Calculated properties

With hybrid DFT (HSE06), we obtain for rhombohedral Sc6MoO12 [#148] a calculated bandgap of 3.8 eV.
With TPSS, we obtain for BaSrGeAs2 [P21] a calculated bandgap of 0.6 eV.
With r2SCAN+rVV10, we obtain for tetragonal NiPdAuZn3 [#139] ((110) biaxial strain, ε = +1.5%) a calculated bandgap of 0.0 eV.
Calculations on tetragonal Sc5AgSe8 [#82] with SCAN0 yield a calculated bandgap of 2.3 eV.
Calculations on monoclinic GeH3BCl5PSi [#11] (P = 1 GPa) with HSE06+D3(BJ) yield a calculated bandgap of 3.8 eV.
With hybrid DFT (HSE06), we obtain for KLiNb2S6 [R3] a calculated bandgap of 1.9 eV.
With r2SCANh, we obtain for monoclinic Cd2Sn2AsSb3 [#5] ((100) biaxial strain, ε = -2.25%) a calculated bandgap of 0.2 eV.
With r2SCAN+SOC, we obtain for CaPdGa [P21/c] a calculated bandgap of 0.0 eV.
Calculations on orthorhombic Pt2GeSn [#51] with DFT (r2SCAN) yield a calculated bandgap of 0.0 eV.
Calculations on MnFe2In [P4/mmm] with PBEsol+DMFT yield a calculated bandgap of 0.0 eV.
Calculations on orthorhombic RePd5 [#65] ((001) biaxial strain, ε = -1.2%) with DFT (r2SCAN) yield a calculated bandgap of 0.0 eV.
Calculations on ScZr2Au3Al3 [Amm2] with r2SCAN+SOC yield a calculated bandgap of 0.0 eV.
When unstrained PbO2 (β, P42/mnm) is measured, the optical gap is 1.7 eV. Calculations on pyrite-type PbO2 [#205] ([001] axis strained uniaxially by +4.5%) with DFT-PBEsol yield a calculated bandgap of 0.0 eV.
With hybrid DFT (HSE06), we obtain for Sc3InAl2N6 [Amm2] (-1.2% uniaxial strain along [010]) a calculated bandgap of 1.7 eV.
Calculations on monoclinic Cs2UO2Cl4 [#12] ((010) biaxial strain, ε = +1.5%) with hybrid DFT (HSE06) yield a calculated bandgap of 4.2 eV.
Calculations on monoclinic C6H14O5 [#5] (P = 3 GPa) with r2SCAN+D3(BJ) yield a calculated bandgap of 6.5 eV.
With DFT (LDA), we obtain for rhombohedral Mg3HgS2Se2 [#160] (using the Cd3HgS2Se2 cell parameters) a calculated bandgap of 1.1 eV.
Calculations on C8H8O2Te2 [P-1] with HSE06+D3 yield a calculated bandgap of 1.2 eV.
With HSE06+D3(BJ), we obtain for orthorhombic ZrSPo [#62] ([100] axis strained uniaxially by +3%) a calculated bandgap of 0.0 eV.
With DFT (LDA), we obtain for trigonal SnPt4S4Se6 [#156] a calculated bandgap of 0.0 eV.
With RS-DDH, we obtain for orthorhombic Sr2TaNO3 [#71] a calculated bandgap of 1.8 eV.
With HSE03, we obtain for monoclinic In4PbGe3Te4 [#6] ((001) biaxial strain, ε = +2.25%) a calculated bandgap of 0.0 eV.
With DFT-PBEsol, we obtain for Li3AsSSe3 [Cm] (remark: doubtful: a label or description may not fit the structure that was computed) a calculated bandgap of 1.4 eV.
With M06-SX, we obtain for tetragonal Ga4C2SSe [#82] a calculated bandgap of 2.3 eV.